Calculated properties

compound & symmetry & method & result \\
\hline
Bi$_{2}$Th$_{3}$O$_{7}$Se$_{2}$ & R$\bar{3}$m & r2SCAN+rVV10 & theoretical lowest direct bandgap 1.46 eV \\
Rb2AgNiF6 & Fm-3m & r2SCAN meta-GGA & E$_{f}$ -2.4 eV per atom \\
Mg$_{6}$Cu$_{7}$Al$_{3}$Si$_{2}$ & C2/m & r2SCAN meta-GGA & volume 15 Å³/atom \\
Fe$_{2}$O$_{3}$(OH) & C2/m & r2SCAN+U & E$_{f}$ -1.3 eV per atom \\
Ru$_{3}$P & I$\bar{4}$ & r2SCAN meta-GGA & D$_{calc}$ 10.57 g/cm3; energy above the convex hull of competing phases 144 meV per atom; E$_{coh}$ 5.77 eV per atom; N(E$_{F}$) 0.81 per eV per atom \\
CaZnOS & R3m & r2SCANh & E$_{f}$ -2.0 eV per atom \\
LiNiMnF6 & P42nm & r2SCAN+U & highest magnetic moment on any atom 3.35 μ_B; μ$_{0M}$ 0.00 T; magnetic energy difference ΔE = E$_{other}$ − E$_{FM}$ (lowest-energy other order) -14.3 meV per magnetic atom \\
CsScTe2 & I-42d & HSEsol & magnetic moment 0.0 μB per atom \\
NaCuTe & P-43m & HSE06 hybrid DFT & theoretical lowest direct bandgap 1.79 eV \\
GeVO$_{4}$ & Cc & r2SCAN+U & E$_{f}$ -2.2 eV per atom \\
ZnCo2MnO4 & Pm & r2SCAN+U+rVV10 & E$_{f}$ -1.5 eV per atom \\
Y2Mg3N4 & P3m1 & r2SCAN meta-GGA & magnetic moment 0.0 μB per atom \\
LaCoRuAs$_{2}$ & Cccm & r2SCAN meta-GGA & D$_{calc}$ 8.14 g/cm3; energy above the convex hull of competing phases 78 meV per atom; E$_{coh}$ 4.93 eV per atom; N(E$_{F}$) 0.49 per eV per atom \\
Lu$_{2}$SCl$_{4}$ & P$\bar{1}$ & GGA-PBE & theoretical lowest direct bandgap 3.76 eV \\
MgAlSiN$_{3}$ & Cc & r2SCAN meta-GGA & r2SCAN-calculated ε$_{inf}$ 4.12 \\
Ba2Al2ThO7 & C2/c & r2SCAN meta-GGA & magnetic moment 0.0 μB per atom \\